Computed values

- alpha-magnesium silver antimonide, Te-for-Sb substitution (Te(Sb)), in the growth that favours it most: r2SCAN with HSE06 band edges (remark: further charges may be stable) ΔH_f (E_F = E_VBM + E_g/2) 0.92 eV
- GaP₁₋ₓAsₓ (x = 0.25) (P6₃mc), random substitutional alloy: r2SCAN meta-GGA formation enthalpy -0.49 eV per atom
- Fe-Ga-Al compound FeGaAl (Pmmm), (011) surface plane, terminated by a half-occupied layer of Fe, with GaAl beneath: r2SCAN meta-GGA Δz of surface Fe (positive away from the slab center) -0.21 Å
- Cu0.5Ag0.5AlTe2 (I-42d), random alloy: HSE06 hybrid DFT bandgap calculated with spin–orbit coupling (SOC) 2.00 eV, calculated bandgap bowing coefficient b 0.18 eV
- Sc-Ir-Ag compound Sc₃IrAg₂ (Cmmm), (001) surface plane, terminated by 3 Sc, with Ir₂Ag beneath: r2SCAN meta-GGA work function φ 3.30 eV
- zinc indium aluminum oxide ZnInAlO₄ (Cmcm), Sc-for-Zn substitution (Sc(Zn)), in the growth that favours it most: r2SCAN with HSE06 band edges defect formation energy ΔH_D,q (q = +1, E_F = E_V) -1.83 eV, defect formation energy ΔH_D,q (q = 0, E_F = E_V) 1.47 eV
- C6H8MnO4 (C2/c), (010) surface, ending in MnH2O2 over 2 H: r2SCAN+rVV10 surface energy γ 0.34 J m-2
- LiTlNd₂Mo₄O₁₆ (C2/c), Zr-for-Nd substitution (Zr(Nd)): r2SCAN with HSE06 band edges (remark: further charges may be stable) zero-phonon line (ZPL) for hole capture at q = 0 2.98 eV, reorganisation energy λ for hole capture by a centre of charge 0 1.16 eV, average phonon energy for hole capture in charge state 0 75 meV, classical hole capture barrier (q = 0) 0.72 eV, emission maximum assuming radiative hole capture by a center of charge 0 1.83 eV, PL band width W(300 K) for hole capture by the 0 state 0.73 eV
- Ba4ZrO6 (R-3c), (11-20) surface, ending in 2 Ba over 2 O, from the bulk band edges: r2SCAN meta-GGA ionization energy 3.61 eV
- Ti-Au-In compound TiAuIn (F-43m), (100) surface plane, terminated by a half-occupied layer of Au, with TiIn beneath, from the bulk band edges: HSE06 hybrid DFT ionization energy 4.68 eV
- Zr₅Sb₃S(0001) slab (P6₃/mcm), terminated by a half-occupied layer of Zr₂S, with Zr₃Sb₃ beneath: r2SCAN meta-GGA Δz of surface Zr (positive away from the slab center) -0.28 Å, Δz of surface S (positive away from the slab center) -0.06 Å
- hexagonal germanium(IV) oxide, Cl-for-O substitution (Cl(O)): HSE06 hybrid DFT transition level ε(+1/−1) measured from the VBM 4.57 eV, transition level ε(+1/−1) measured down from the CBM 1.02 eV
- MgCdSi2As4 (I-4), Li on Mg's site: r2SCAN with HSE06 band edges transition level ε(0/−1) measured from the VBM 0.03 eV, transition level ε(0/−1) measured down from the CBM 1.85 eV
- barium titanium fluoride BaTi₂F₁₀ (C2/c), La-for-Ba substitution (La(Ba)): r2SCAN with HSE06 band edges (remark: further charges may be stable; Its formation energy is below zero at every Fermi level, so either the crystal takes up this defect in bulk, or a competing phase that would limit it isn't listed) PL band width W(300 K) for hole capture by the 0 state 0.74 eV
- lutetium molybdenum oxide LuMoO₄ (C2/c), (010) surface plane, terminated by 2 O, with Lu beneath: r2SCAN+U occupied surface-state energy relative to the VBM 0.50 eV, azimuthally averaged tensile surface stress 0.7 N/m
- anatase TiO2 (I41/amd), F on O's site next to a vacancy of Ti: r2SCAN meta-GGA (remark: the host may rearrange around F_O–v_Ti(0)) metastable transition level ε(0/−1) measured from the VBM 1.15 eV